Computed values

Task: estimate the DFT (r2SCAN) result for O2Pa2Se (P-3m1).
Answer: ⟨q_Bader⟩(Pa) 2.11 e, ⟨q_Bader⟩(O) -1.39 e and ⟨q_Bader⟩(Se) -1.44 e